DFT results

1. Co3Ni (Pm-3m), at 1.5 GPa: HSE06 hybrid DFT magnetization M 1.55 Bohr magnetons per atom
2. WFe5 (#189), using the WNi5 cell parameters: DFT-LDA magnetization M 0.00 Bohr magnetons per atom
3. Mn3Al (#225): DFT-LDA (remark: not the ground state) magnetization M 0.69 Bohr magnetons per atom
4. FeMn4 (#87), under 8 GPa: GGA-PBEsol magnetization M 0.00 Bohr magnetons per atom
5. Cu2CrInO4 (#12): PBEsol+U (remark: not the ground state) magnetization M 0.00 Bohr magnetons per atom
6. MnPt4 (I4/m): mBEEF magnetization M 0.93 Bohr magnetons per atom
7. L12 Fe3Pt, (111) in-plane biaxial strain of +1.5%: r2SCAN meta-GGA magnetization M 2.33 Bohr magnetons per atom [experimental value: unstrained Fe3Pt (Cu3Au (L1_2) type, ordered, Pm-3m): saturation moment per atom = 2.2 μB (extrapolated to 0 K, magnetization)]
8. CoNi2 (#139): HSE06 hybrid DFT magnetization M 1.14 Bohr magnetons per atom